PdGe<sub>3</sub>P<sub>2</sub> in P1, triclinic / PBEsol / ΔE<sub>f</sub> -0.23 eV per atom
Ta<sub>12</sub>SnAu<sub>3</sub> in Fm-3, cubic / PET-MAD-S 1.6 (machine-learned potential) / ΔE<sub>f</sub> -0.04 eV per atom
Cs<sub>2</sub>Rb<sub>2</sub>RhO<sub>4</sub> in Cm, monoclinic / vdW-DF-cx / ΔE<sub>f</sub> -1.41 eV per atom
Co<sub>2</sub>NiPt<sub>3</sub>Si<sub>6</sub> in Pm, monoclinic / PET-OMat-S (machine-learned potential) / ΔE<sub>f</sub> -0.51 eV per atom
ordered TaW<sub>0.5</sub>Mo<sub>1.5</sub>N<sub>2</sub> in P4mm, tetragonal / PBEsol / ΔE<sub>f</sub> -0.71 eV per atom
Y2Ni2Sn in P4/mbm / WC (remark: doubtful: it includes the strain energy of another functional's geometry) / ΔE<sub>f</sub> -0.60 eV per atom
Cd<sub>3</sub>Al<sub>2</sub>GaAs<sub>3</sub>Se<sub>3</sub> in Cm, monoclinic / HSE06 / ΔE<sub>f</sub> -0.64 eV per atom
InSnSe3 in P-31m / PET-OMat-S (machine-learned potential) (remark: doubtful: it includes the strain energy of another functional's geometry) / ΔE<sub>f</sub> -0.36 eV per atom
Y<sub>3</sub>Sc<sub>2</sub>AlN<sub>6</sub> in Cm, monoclinic / LDA (remark: doubtful: it includes the strain energy of another functional's geometry) / ΔE<sub>f</sub> -1.94 eV per atom
ordered Sr<sub>0.5</sub>Ca<sub>0.5</sub>Si<sub>0.5</sub>Ge<sub>0.5</sub>N in Pm, monoclinic / LDA (remark: doubtful: it includes the strain energy of another functional's geometry) / ΔE<sub>f</sub> -0.93 eV per atom
MgBeSi<sub>2</sub>As<sub>3</sub>P in P1, triclinic / optB86b-vdW (remark: doubtful: it includes the strain energy of another functional's geometry) / ΔE<sub>f</sub> -0.25 eV per atom
ordered TaSe<sub>0.75</sub>S<sub>1.25</sub> in Cm, monoclinic / HSE06+D3(BJ) / ΔE<sub>f</sub> -1.11 eV per atom